Simulation summary

Within HSE, ordered CdS0.8Se0.2 in I4/m (ε_[001] = -1%, uniaxial) is found to have a computed energy gap of 0.94 eV.
AgAl2Se4 in P-42m (on the lattice of AgAl2Te4) was studied in GGA-PBEsol, where its electronic DOS in a window of about ±0.2 eV centered on the Fermi energy equals 0.827 states/eV per atom, its VRH shear modulus G equals 12.12 GPa, its Young's modulus (Voigt–Reuss–Hill average) equals 27.80 GPa, its elastic stiffness coefficient c11 equals 28.10 GPa, its elastic stiffness coefficient c12 equals 10.33 GPa and its elastic stiffness coefficient c13 equals 5.04 GPa.
Sr2MgO2I2 in C2/m (+1% (001) biaxial strain) was studied in HSE, where its computed minimum direct band gap equals 4.533 eV, its strain energy equals 1.314 meV/atom and its average in-plane stress (tensile positive) equals 0.842 GPa.
Within RPA@r2SCAN, YGe2 in P6/mmm is found to have a formation energy from the elements of -0.48 eV per atom.
RhGa2 in P4/mmm was studied in vdW-DF3-opt2, where its mean atomic volume equals 17.1 A^3/atom.
Within RS-DDH, ZrMo2O8 in C2/m (-1.6% uniaxial strain along [001]) is found to have a computed energy gap of 4.83 eV.
Pb4As2O in I4mm was studied in GGA-PBEsol (remark: without LO-TO splitting), where its highest phonon wavenumber at q = 0 (without LO–TO splitting) equals 297 cm-1.
Cd3PbS2Te2 in R3m (on the lattice of Cd3HgS2Te2) was studied in HSE, where its computed minimum direct band gap equals 1.514 eV.
Ca3Ir2O6 in R-3c was studied in r²SCAN, where its mean atomic volume equals 12.4 A^3/atom.
Within PET-OMat-S (machine-learned potential), Fe4Al in I4/m is found to have an elastic stiffness coefficient c11 of 169.3 GPa, an elastic stiffness coefficient c12 of 134.9 GPa, an elastic stiffness coefficient c13 of 98.09 GPa, an elastic stiffness coefficient c33 of 206.5 GPa and an elastic stiffness coefficient c44 of 65.47 GPa.
Fe6InGe in P4/mmm was studied in r²SCAN, where its formation energy from the elements equals 0.03 eV per atom.
Pb3Zn4Se7 in Cm was studied in PBE0, where its computed minimum direct band gap equals 2.492 eV.
TiTa4Cr5 in P4/mmm was studied in LAK, where its electronic DOS in a window of about ±0.2 eV centered on the Fermi energy equals 1.281 states/eV per atom.
Sn3Pt2S7Se3 in P3m1 was studied in PET-MAD-S 1.6+D3(BJ) (machine-learned potential), where its mean atomic volume equals 21.8 A^3/atom.
Within GGA-PBEsol, YHfSb in P4/nmm (remark: without LO-TO splitting) is found to have a highest phonon wavenumber at q = 0 (without LO–TO splitting) of 183 cm-1.
Rb2IrBr5 in P4/mmm was studied in LDA, where its formation energy from the elements equals -1.37 eV per atom.
Within r²SCAN, CuFeBr2I2 in P1 (-1% (010) biaxial strain) is found to have a maximum spin magnetic moment on a single atom of 3.724 μB, a strain energy of 0.494 meV/atom and an average in-plane stress (tensile positive) of -0.235 GPa.
HfZr2Pt4Ge2Si2 in Immm was studied in HSE, where its electronic DOS in a window of about ±0.4 eV centered on the Fermi energy equals 0.190 states/eV per atom.
Within GGA-PBEsol, K7Au5Sb4O16 in P2 is found to have a CBM effective mass of 0.63 m0.
Within r²SCAN, chalcopyrite CdGeAs2 (-1.2% (100) biaxial strain) is found to have a c-axis lattice parameter of 11.17 Å, a density of 5.560 g cm⁻³, a nearest-neighbor distance averaged over all atoms of 2.487 Å, a minimum first-shell distance around Cd of 2.641 Å, a distance from cadmium to the furthest atom in its first coordination sphere of 2.642 Å and a strain perpendicular to the (100) plane of 1.232 %. In the lab, unstrained CdGeAs2 (I-42d) shows a density of 5.6 g/cm³ (crystalline state). In the lab, unstrained CdGeAs2 (chalcopyrite, I-42d) shows a = 5.943, c = 11.217 Å (298 K).
Ti3NbCo2 in P4/mmm was studied in GGA-PBEsol, where its mean atomic volume equals 14.1 A^3/atom.
Ti6RhCu in Pmmm was studied in GGA-PBEsol, where its electronic DOS in a window of about ±0.4 eV centered on the Fermi energy equals 1.143 states/eV per atom and its total energy with respect to the I4/mmm-ordered phase equals 11.90 meV/atom.
Within rev-vdW-DF2, UCo5Si3 in P4/mmm is found to have an electronic DOS in a window of about ±0.2 eV centered on the Fermi energy of 1.578 states/eV per atom, a DOS spin polarization near EF of 36.10 % and a maximum spin magnetic moment on a single atom of 1.523 μB.
ordered Sc2Ni3Si0.5Ge0.5 in P-3m1 (ε_[11-20] = +1.6%, uniaxial) was studied in HSE, where its computed energy gap equals 0.00 eV.
NaTbS2 in R-3m was studied in PBE0-1/3, where its mean atomic volume equals 22.9 A^3/atom.
C3F6 in P-1 (at p = 1 GPa) was studied in rVV10, where its computed minimum direct band gap equals 4.822 eV.
BaFePtP2 in F222 (-4.5% uniaxial strain along [110]) was studied in r²SCAN, where its electronic DOS in a window of about ±0.4 eV centered on the Fermi energy equals 0.590 states/eV per atom and its maximum spin magnetic moment on a single atom equals 2.295 μB.
Within HSE, Na4K2I5Cl in C2/m (sheared by +2.4% between the [010] and [001] axes) (remark: doubtful: the differences between the cells may be largely numerical noise or rounding) is found to have a computed minimum direct band gap of 4.505 eV.
Within revPBE0, Sc5AgS8 in F-43m (-1% (111) biaxial strain) is found to have a computed energy gap of 3.15 eV.
V4Pd in Fmmm was studied in mBEEF, where its electronic DOS in a window of about ±0.2 eV centered on the Fermi energy equals 1.226 states/eV per atom.
Within LDA+SOC, Co2PtPd in P4/mmm (FM) is found to have a net spin moment of 1.07 Bohr magnetons per atom.
AuCu2GeTe4 in Aem2 was studied in r²SCAN, where its electronic DOS in a window of about ±0.4 eV centered on the Fermi energy equals 0.399 states/eV per atom and its total energy with respect to the I-42m-ordered phase equals 5.124 meV/atom.